We ran r²SCAN on the (001) face of Sc₄In₂O (scandium indium oxide) (I4/mmm) (7.5 Å thick) and found that its E_surf is 0.78 J m-2.
When the (10-10) face of Y-Cu-Al compound Y₂CuAl₃ (P6₃/mmc) (9.5 Å thick) is calculated with r²SCAN, the E_surf is 1.32 J m-2.
When the (110) face of Ti-Fe-Ga compound Ti₃Fe₂Ga (P4/mmm) (6.2 Å thick) is calculated with SevenNet-0 (machine-learned potential), the E_surf is 1.70 J m-2.
When the (10-10) face of Sc-Pt-Ni-Au compound Sc₄PtNi₂Au (R-3m) (5.3 Å thick) is calculated with HSE06 (remark: doubtful: it includes the strain energy of another functional's geometry), the E_surf is 1.41 J m-2.
We ran LDA on the (010) face of Mn-Ni compound MnNi₅ (Cmmm) (10.5 Å thick) (remark: doubtful: it includes the strain energy of another functional's geometry) and found that its E_surf is 3.04 J m-2.
We ran r²SCAN on the (10-10) face of Ta₂Ni₃Ge (tantalum nickel germanide) (P6₃/mmc) (4.2 Å thick) and found that its E_surf is 2.73 J m-2.
When the (10-10) face of Au-Cu compound AuCu₅ (P-62m) (11.7 Å thick) is calculated with r2SCAN+SOC (remark: doubtful: it includes the strain energy of another functional's geometry), the E_surf is 1.60 J m-2.
When the (010) face of YHf₅N₆ (yttrium hafnium nitride) (C2/m) (14.5 Å thick) is calculated with vdW-DF-cx (remark: doubtful: it includes the strain energy of another functional's geometry), the E_surf is 3.53 J m-2.
We ran r²SCAN on the (001) face of V-Rh-Co compound V₄Rh₄Co (I4/mmm) (5.5 Å thick) (remark: doubtful) and found that its E_surf is 2.63 J m-2.
We ran SevenNet-0 (machine-learned potential) on the (10-11) face of Nb-Rh compound Nb₇Rh₆ (R-3m) (8.9 Å thick) and found that its E_surf is 2.10 J m-2.
When the (100) surface of InP (P42/mnm) (17.9 Å film) is calculated with LDA (remark: doubtful: it includes the strain energy of another functional's geometry), the E_surf is 0.55 J m-2. Measurements on InP (F-43m) find a surface energy of 0.86 J/m² ((110) face, fracture surface energy).
We ran r2SCAN+rVV10 on the (11-20) face of BaLaTe₂ (barium lanthanum telluride) (R-3m) (11.6 Å thick) and found that its E_surf is 0.77 J m-2.